Calculated properties

* amorphous HfO2 with 6.7 OH per 100 Å² of surface, HfCl4 adsorbed on a full inhibitor layer of butylphosphonic acid (bound by BuPO3H2 + OH* → PC4H10O3* + H2O; 3.3 per nm²), less one molecule per cell,, in-plane cell area 1.19 nm²: ωB97M-V//r²SCAN+rVV10 (remark: not checked against measurements; includes a rearrangement of the surface; one patch of a glass that a learned potential made) energy change on adsorption of the intact molecule (negative if bound) -2.09 eV
* low-density a-InGaZnO4 model with ρ = 5.24 g·cm⁻³, In atom (bonded to 5 O at 2.08 to 2.16 Å), defect-free quenched configuration #4: r²SCAN with semicore states (remark: such values missed their lab check, which had only other elements; a learned potential made the glass) QCC C_Q for In-115 142 MHz